{"compound": "ZnBeSi2N4", "space_group": "I-4", "system": "(110) surface", "method": "r2SCAN+rVV10", "surface formation energy [J/m2]": 2.67}
{"compound": "Nb5Ge3B(21-30) surface", "space_group": "P63/mcm, No. 193", "method": "DFT (r2SCAN)", "surface formation energy [J/m2]": 2.13}
{"compound": "Sc2TaN3(102) surface", "space_group": "Pnma, No. 62", "method": "DFT (r2SCAN)", "surface formation energy [J/m2]": 1.77}
{"compound": "Tc3CoRu9", "space_group": "Pm", "system": "(201) surface", "method": "DFT (r2SCAN)", "surface formation energy [J/m2]": 2.57}
{"compound": "CaYBiSe4(001) surface", "space_group": "Pnma, No. 62", "method": "DFT (r2SCAN)", "surface formation energy [J/m2]": 0.31}
{"compound": "NiGaSn(331) surface", "space_group": "F-43m, No. 216", "system": "no spin", "method": "DFT (r2SCAN)", "surface formation energy [J/m2]": 1.07}
{"compound": "BaGe3SiO9(11-22) surface", "space_group": "P-6c2, No. 188", "method": "DFT (r2SCAN)", "surface formation energy [J/m2]": 0.93}
{"compound": "Be2PbSiP4", "space_group": "I-4", "system": "(114) surface", "method": "DFT (r2SCAN)", "surface formation energy [J/m2]": 0.86}
{"compound": "PrPd3Zn2(11-20) surface", "space_group": "P6/mmm, No. 191", "method": "DFT (r2SCAN)", "surface formation energy [J/m2]": 1.36}
{"compound": "NiPdAs", "space_group": "P-62m", "system": "(10-11) surface, no spin", "method": "DFT (r2SCAN)", "surface formation energy [J/m2]": 1.02}
{"compound": "ordered MgTe0.75S0.25(100) surface", "space_group": "Pmm2, No. 25", "method": "DFT (r2SCAN)", "surface formation energy [J/m2]": 0.40}
{"compound": "NiCu8(01-13) surface", "space_group": "P-3m1, No. 164", "method": "DFT (r2SCAN)", "surface formation energy [J/m2]": 1.64}
{"compound": "ordered Mg0.5Zn0.5S(010) surface", "space_group": "Pna21, No. 33", "method": "DFT (r2SCAN)", "surface formation energy [J/m2]": 0.56}
{"compound": "Ti5FeSb2(310) surface", "space_group": "I4/mcm, No. 140", "method": "DFT (r2SCAN)", "surface formation energy [J/m2]": 1.38}
{"compound": "α-pentatantalum trisilicide(211) surface", "space_group": "I4/mcm, No. 140", "method": "DFT (r2SCAN)", "surface formation energy [J/m2]": 2.80}
{"compound": "Nb5In(11-2) surface", "space_group": "C2/m, No. 12", "method": "DFT (r2SCAN)", "surface formation energy [J/m2]": 1.99}